PdZrSe2S2 (space group R-3m, rhombohedral), non-spin-polarized by r2SCAN+rVV10 → ΔE_f -1.03 eV/atom
Pb2InI5 (space group P3m1, trigonal) by rev-vdW-DF2 → ΔE_f -0.56 eV/atom
BeICl (space group I212121, orthorhombic) by r2SCAN+rVV10 → ΔE_f -1.14 eV/atom
La4GeI5 (space group C2/m, monoclinic) by r2SCAN+rVV10 → ΔE_f -1.54 eV/atom
TiO2 (space group P2/m, monoclinic) by r2SCAN meta-GGA → ΔE_f -3.29 eV/atom [lab value: TiO2 (phase not stated): formation enthalpy = -944.7 kJ/mol, or -3.264 eV/atom (298 K)]
tetragonal double perovskite Sr2GaSbO6 by r2SCAN meta-GGA → ΔE_f -2.47 eV/atom
KZnScTe3 (space group Cmmm, orthorhombic) by r2SCAN meta-GGA → ΔE_f -1.15 eV/atom
K2LuZn3Ge3 (space group P3m1) by r2SCAN meta-GGA → ΔE_f -0.32 eV/atom
RePt6Cu2 (space group P-3m1, trigonal) by r2SCAN+rVV10 → ΔE_f -0.12 eV/atom
LiGa2Ge2 (space group P3m1, trigonal) by r2SCAN+rVV10 → ΔE_f -0.14 eV/atom
CaAgCd (space group Pnma, orthorhombic) by r2SCAN meta-GGA → ΔE_f -0.34 eV/atom
LaLu5Ru2Rh2 (space group P4/mmm, tetragonal) by r2SCAN meta-GGA → ΔE_f -0.64 eV/atom